Calculated properties

When ytterbium molybdenum nitride (Yb2MoN4) in Pnma is calculated with r²SCAN, the formation energy is -1.1 eV atom⁻¹. We ran PBEsol on chromium iron carbide (CrFe5C3) in P2/m and found that its formation energy is 0.0 eV atom⁻¹. We ran r²SCAN+U on MgNiO4B in Pnma and found that its formation energy is -2.2 eV atom⁻¹. We ran r²SCAN on FeSn2Ge in P3 and found that its formation energy is 0.1 eV atom⁻¹. We ran PBEsol on the Ni-Rh-In compound NiRh4In3 in Im-3m and found that its formation energy is -0.3 eV atom⁻¹. When copper gallium oxide (Cu3GaO3) in P1 is calculated with r²SCAN, the formation energy is -1.0 eV atom⁻¹. When the Pt-Pd-Ga compound Pt2PdGa in I4/mmm is calculated with PBEsol, the formation energy is -0.4 eV atom⁻¹. We ran r²SCAN+rVV10 on magnesium beryllium telluride (MgBeTe2) in Pmc21 and found that its formation energy is -0.7 eV atom⁻¹. When manganese aluminum germanide (Mn2AlGe2) in P4/mmm is calculated with r²SCAN, the formation energy is -0.1 eV atom⁻¹. We ran r²SCAN on vanadium palladium germanide (VPd2Ge3) in Pnma (spin-unpolarized) and found that its formation energy is -0.3 eV atom⁻¹. When calcium silver copper chloride (CaAgCuCl4) in Imma is calculated with r²SCAN, the formation energy is -1.5 eV atom⁻¹. We ran r²SCAN+rVV10 on Ni2InBi3 in Cmcm and found that its formation energy is -0.1 eV atom⁻¹. When Cr5Ge3C in P63/mcm is calculated with r²SCAN, the formation energy is 0.0 eV atom⁻¹. When titanium molybdenum silicide (TiMoSi2) in P4/mbm is calculated with r²SCAN, the formation energy is -0.6 eV atom⁻¹. We ran r²SCAN on tantalum rhenium carbide (TaReC) in P4/nmm and found that its formation energy is -0.5 eV atom⁻¹. When CrInMnCs2AsF6 in P21 is calculated with r²SCANh, the formation energy is -2.5 eV atom⁻¹.